Calculated properties

At the DFT (r2SCAN) level, Co$_{3}$Fe$_{2}$Ga$_{2}$Rh (Fmmm) shows a density of states within about 0.4 eV of the Fermi level of 0.434 states/eV per atom, a spin polarisation near the Fermi level of -6.08 %, a highest zone-centre vibration of the computed cell of 306.9 cm⁻¹, a largest spin moment on one atom of 3.124 μB and an energy of mixing from Co2FeGa and Rh2FeGa in the P4/mmm structure of 16.25 meV/atom.
At the revTPSS level, AgAl$_{2}$AuLa$_{8}$ (I4/mmm) shows a density of states within about 0.4 eV of the Fermi level of 1.034 states/eV per atom.
According to DFT (r2SCAN), AgAu$_{3}$Cu$_{2}$ (C2/m) has a density of states within about 0.4 eV of the Fermi level of 0.265 states/eV per atom, a shear modulus (Hill average) of 27.90 GPa, a Young's modulus (Hill average) of 78.61 GPa, a highest zone-centre vibration of the computed cell of 184.4 cm⁻¹, a Poisson's ratio (Hill average) of 0.409 and a longitudinal speed of sound in a polycrystal of 3.508 km/s.
According to DFT (r2SCAN), C$_{6}$Si$_{2}$VW$_{3}$ (P3m1) (P = 5 GPa) has a density of states within about 0.4 eV of the Fermi level of 0.462 states/eV per atom.